orthorhombic PtSnTe (space group Pca2₁), substitutional F impurity at the Te site | r²SCAN with HSE06 band edges (remark: further charges may be stable) | transition level above valence band (+1/0) 0.16 eV | transition level below conduction band (+1/0) 0.01 eV
alpha-SnO (space group P4/nmm), dilute Si solute | r²SCAN+rVV10 (remark: it replaces Sn; with a chemical potential of 0.0 eV for the replaced atom) | heat of solution from its element 0.34 eV
hexagonal NaNbS₂(101̄4) slab (space group P6₃/mmc), top layer S, then S and Na₂Nb₂ | r²SCAN | work function 3.57 eV
2H-MoS₂, substitutional Nd impurity at the Mo site, in the growth that favours it most | r²SCAN+rVV10 with HSE06 band edges (remark: further charges may be stable; The perfect crystal gains by a distortion that a defect or a carrier set off in another calculation, so it is probably unstable at 0 K, and these numbers are for the undistorted form) | formation energy with Fermi level at valence band top (charge 0) 5.13 eV | formation energy with Fermi level at valence band top (charge -1) 5.28 eV
rhombohedral PuS(101̄1) slab (space group R3̄m), top layer a half layer of Pu, then S | r²SCAN | work function 2.53 eV
tetragonal MgInGaTe₄(110) slab (space group I4̄), top layer a half layer of MgGa, then Te | r²SCAN+rVV10 | outer atoms move out from slab middle (Mg) -1.33 Å | outer atoms move out from slab middle (Ga) -0.50 Å
monoclinic Ca₂MnVO₆(010) slab (space group P2₁/m), top layer Ca₂O₂, then 2 O, from the bulk band edges | r²SCAN+U | ionization energy 2.94 eV
trigonal Sr₃ZnNb₂O₉(011̄1) slab (space group P3̄m1), top layer Sr₂O₂ (out of Sr₃O₃), then ZnNb₂O₆, from the bulk band edges | HSE06 | electron affinity 0.66 eV
monoclinic Ba₄ErRu₃O₁₂(010) slab (space group Cm), top layer a half layer of O, then a half layer of O and Ba₄ErRu₃O₄ | r²SCAN (remark: 4f levels left out) | tensile surface stress averaged over directions -0.3 N/m
chalcopyrite ZnSnN₂, Sn self-interstitial | HSE06 (remark: further charges may be stable) | transition level above valence band (+1/0) 1.17 eV | transition level below conduction band (+1/0) 0.00 eV
orthorhombic LaScO₃, O vacancy, site 4c at 0.47 0.25 0.6 | r²SCAN with HSE06 band edges (remark: further charges may be stable) | emission width at 300 K (hole capture at charge +1) 0.57 eV
tetragonal MgCdTe₂ (space group I4̄2d), substitutional Li impurity at the Mg site | r²SCAN+rVV10 with HSE06 band edges (remark: further charges may be stable) | unpaired electrons (charge 0) 1 | unpaired electrons (charge -1) 0.00
monoclinic Cu₂CdGeSeS₃(010) slab (space group Cm), top layer a half layer of CuS, then CuS and, on the other side, top layer a half layer of CuS, then CdGeSeS | r²SCAN | mean surface energy 0.58 J/m² | mean tensile surface stress averaged over directions 0.2 N/m
monoclinic Co₂Ir(201̄) slab (space group Cm), top layer 3 Co, then CoIr₂ | r²SCAN | work function 4.72 eV
trigonal Bi₄In₂S₉ (space group P3̄c1), substitutional Mg impurity at the In site | HSE06 | transition level above valence band (0/-1) 0.00 eV | transition level below conduction band (0/-1) 1.26 eV
monoclinic Ba₂GeTe₂Se₂(101̄) slab (space group P2₁/m), top layer Ba, then Te, from the bulk band edges | HSE06 | electron affinity 2.87 eV
orthorhombic Cd₄OS₃(010) slab (space group Pmn2₁), top layer Cd, then S, from the bulk band edges | r²SCAN | electron affinity 4.94 eV
(NH4)2VOF4 (space group Pna21), (110) surface, ending in H (out of NH2O) over NHO (out of NH2O) and HF, from the bulk band edges | r²SCAN+U+rVV10 | ionization energy 5.13 eV
hexagonal TaB₂, dilute substitutional Zr impurity at the Ta site | r²SCAN (remark: with a chemical potential of -1.32 eV for the replaced atom) | heat of solution from its element -2.51 eV
tetragonal La₂Cu₂O₂TeS (space group P4mm), La vacancy, site 1a at 0 0 0, in the growth that favours it most | r²SCAN with HSE06 band edges (remark: further charges may be stable) | formation energy with Fermi level at valence band top (charge -3) 3.64 eV
Ge₀.₉₂₉Hf₀.₀₇₁O₂ (space group P4₂/mnm), random mixed crystal | r²SCAN | mean nearest neighbour distances (Ge–O) 1.89 Å | mean nearest neighbour distances (Hf–O) 2.04 Å
Y2(CO3)3 (space group I213), interstitial Cu | HSE06 (remark: further charges may be stable) | transition level above valence band (+2/+1) 2.04 eV | transition level below conduction band (+2/+1) 5.69 eV | transition level above valence band (+1/-1) 5.30 eV | transition level below conduction band (+1/-1) 2.43 eV
triclinic ZnP₄O₁₁(010) slab (space group P1̄), top layer a half layer of O, then O, a half layer of O and P₂O₂, from the bulk band edges | HSE06 | ionization energy 10.86 eV
Ca2Cu3 (space group P-3m1) | r²SCAN+rVV10 | layer strain when freed 0.3 % | layer spacing in the crystal 8.01 Å | shortest contact between layers 4.09 Å